Simulation summary

A native Al interstitial in cubic PtAl (P2₁3) was studied in r2SCAN + transition-state theory with r2SCAN vibrations (remark: this method missed its lab check on diffusion in compounds; its lowest form is Al on Pt's site plus Pt interstitial), where its log10 of the defect's own diffusion coefficient in cm²/s at 300 °C equals -7.3. Complex of one Al atom on an Y site and one Y vacancy in cubic Al₂Y (Fd3̄m) was studied in PBEsol + transition-state theory with r2SCAN vibrations (remark: the same calculation in r2SCAN missed its lab check on diffusion in compounds), where its log10 of the defect's own diffusion coefficient in cm²/s at 300 °C equals -14.3. Within r2SCAN + transition-state theory with r2SCAN vibrations, the Ti adatom on the Si/Ti-terminated C49-TiSi₂(001) surface (ideal cut) (remark: this method missed its lab check on pure metals' adatoms; its lowest form is Ti on Si's site plus Si adatom; a lower path may exist; uses lower magnetic states in which it wasn't relaxed; this ideal face wouldn't be stable in equilibrium) is found to have a log10 of the defect's own diffusion coefficient in cm²/s at 300 °C (across [100]) of -25.2, a log10 of the surface mass-transport diffusivity δD in cm³/s at 100 °C (across [100], stoichiometric crystal) of -66.9, a log10 of the surface mass-transport diffusivity δD in cm³/s at 300 °C (across [100], stoichiometric crystal) of -46.0 and a log10 of the surface mass-transport diffusivity δD in cm³/s at 400 °C (across [100], stoichiometric crystal) of -40.2. Within r2SCAN + transition-state theory with r2SCAN vibrations, complex of one Zr atom on an Al site and one Al vacancy in cubic Al₃Zr (Pm3̄m) (remark: this method missed its lab check on diffusion in compounds) is found to have a log10 of the defect's own diffusion coefficient in cm²/s at 300 °C of -12.2.